DFT results

Q: What does CHGNet 0.3.0 (machine-learned potential) give for the nickel indium antimonide Ni4In7Sb (space group No. 160) (ε_biax = +1.2% in the (0001) plane)?
A: The cell volume per atom is 20.0 A^3/atom.

Q: What does DFT-PBEsol give for Ta2Nb3N5 (space group P-6m2) (-0.8% biaxial strain in the (0001) plane)?
A: The cell volume per atom is 10.5 A^3/atom.

Experiment gives SiO2 (P6222) a = 4.997, c = 5.458 Å (β-quartz, high-temperature phase, listed with 575 C) and a density of 2.53 g/cm³ (β-quartz).
Q: What does DFT-PBEsol give for high quartz (silica)?
A: The unit-cell edge length a is 5.107 Å, the unit-cell parameter c is 5.588 Å, the theoretical density is 2.372 g cm⁻³, the mean nearest-neighbor separation is 1.625 Å and the shortest interatomic distance involving Si is 1.625 Å.

Q: What does DFT-PBE give for the gold lead tin phosphide Au4PbSnP4 (space group No. 38) (-2.25% biaxial strain parallel to (001), zero out-of-plane strain)?
A: The mean nearest-neighbor separation is 2.381 Å, the shortest center-to-vertex distance in the Pb coordination polyhedron is 2.907 Å and the longest Pb–neighbour distance in the first coordination sphere is 3.289 Å.